Computed values

crystal, symmetry, functional, remark, result
Co3Ni, "P21/m, No. 11", DFT-r2SCAN, -, average QTAIM atomic volume of Co 10.5 Å3; average QTAIM atomic volume of Ni 10.8 Å3
GeTe, P3m1, r²SCAN+rVV10, -, R(450 nm) 43 %; R(550 nm) 38 %; R(633 nm) 37 %; R(650 nm) 37 %
Tl3Sm2HoTe6, "C2/m, No. 12", r²SCAN+rVV10, 4f levels left out, convex hull distance ΔE_hull 1 meV per atom; theoretical density 7.38 g/cm^3; formation energy per atom including spin-orbit coupling -1.205 eV/atom
La3PdIn5, P-62m, DFT-r2SCAN, -, minimum palladium–indium bond distance d_min 2.98 Å; In–In nearest-neighbor distance 3.02 Å; minimum lanthanum–palladium bond distance d_min 3.06 Å
C13H19NO2, Cc, r²SCAN+rVV10 shifted to the HSE06 gap, -, long-wavelength refractive index 1.69; ε∞ 2.87; index of refraction n for 589 nm light 1.72; double refraction at long wavelengths 0.122; optical birefringence at 589 nm 0.139; Vd 32
La6RuIr, R-3, DFT-r2SCAN, -, R(450 nm) 50 %; R(550 nm) 53 %; R(633 nm) 57 %; R(650 nm) 58 %
K4MgBr6, "R-3c, No. 167", r²SCAN+rVV10, -, atomic volume 31.7 Å3/atom
BaMnCoAs2, I-4m2, DFT-r2SCAN, -, atomic volume 22.0 Å3/atom
tellurium(IV) fluoride, "P212121, No. 19", DFT-HSE06, -, theoretical direct band gap 5.88 eV; theoretical electronic band gap Eg with SOC included 5.70 eV; theoretical SOC-corrected minimum direct gap 5.70 eV
Sc4RhAl12, "Im-3m, No. 229", DFT-r2SCAN, -, mean Bader effective charge QB of Sc 1.36 e; mean Bader effective charge QB of Rh -3.97 e; mean Bader effective charge QB of Al -0.12 e
Y4RhIr3, "P4/mmm, No. 123", DFT-r2SCAN, -, lightness in the CIE L*a*b* color space 78; color coordinate a* 5; b* (CIELAB color) 26; chroma in the CIE L*a*b* colour space 27
Sr3Ga2N4, Pnna, DFT-r2SCAN, -, Pugh's ratio B/G 2.02; speed of longitudinal sound waves 5.32 km s⁻¹; transverse elastic wave velocity vt 2.91 km s⁻¹; vm 3.24 km s⁻¹; Debye temperature θD 382 K; minimum lattice contribution to the thermal conductivity 0.97 W m⁻¹ K⁻¹
Sr2PdPt3In4, "P-4m2, No. 115", DFT-r2SCAN, -, density of states at the Fermi level 0.47 per eV per atom
LaZn2Ga5, Immm, DFT-r2SCAN, -, density of states at the Fermi level 0.30 per eV per atom
Mg2CuAg5, "Pbam, No. 55", DFT-r2SCAN, -, atomic volume 16.7 Å3/atom
CsCo2InCl8, "R-3, No. 148", r²SCAN+U+rVV10, -, effective mass of holes in the a–b plane 5.2 mₑ
ScMgAu2Si2, "P-6m2, No. 187", DFT-r2SCAN, -, interband part of Im ε(ω) at a photon energy of 0.5 eV 25; interband part of Im ε(ω) at a photon energy of 0.75 eV 21; interband part of Im ε(ω) at a photon energy of 1 eV 10; interband part of Im ε(ω) at a photon energy of 1.25 eV 8.4; interband part of Im ε(ω) at a photon energy of 1.5 eV 12; interband part of Im ε(ω) at a photon energy of 2 eV 19
barium zirconium borate, "R-3c, No. 167", DFT-r2SCAN, -, minimum boron–oxygen bond distance d_min 1.37 Å; minimum zirconium–oxygen bond distance d_min 2.09 Å; minimum barium–oxygen bond distance d_min 2.79 Å
TiMnPd14, "P4/mmm, No. 123", DFT-r2SCAN, -, electron occupation of the 3d subshell per titanium atom 2.6; occupied Ti 3d band center relative to the Fermi level -2.68 eV; electron occupation of the 3d subshell per manganese atom 5.4; occupied Mn 3d band center relative to the Fermi level -2.94 eV; electron occupation of the 4d subshell per palladium atom 9.3; occupied Pd 4d band center relative to the Fermi level -2.66 eV
Co2RuIr9, "P4/mmm, No. 123", DFT-r2SCAN, -, E_f 0.00 eV/atom
AgAuZn4, C2/m, DFT-r2SCAN, -, average QTAIM atomic volume of Ag 17.4 Å3; average QTAIM atomic volume of Au 20.9 Å3; average QTAIM atomic volume of Zn 13.0 Å3
YCrW2O8, "P2/c, No. 13", r²SCAN+U, -, magnetization M 0.42 Bohr magnetons per atom
Ba4HfP4, "P-43n, No. 218", r²SCAN+rVV10, -, pressure derivative of the band gap -33.2 meV/GPa; theoretical band-gap deformation potential dE_g/d ln V 1.49 eV; theoretical V(∂Eg^dir/∂V) 1.49 eV; bulk modulus B 44.8 GPa
HfPdAu6, "C2/m, No. 12", DFT-r2SCAN, -, C_abs/V of a small sphere in water (400–700 nm) 15 μm²/μm³; C_abs/V of a small sphere in water (700–1350 nm) 6.0 μm²/μm³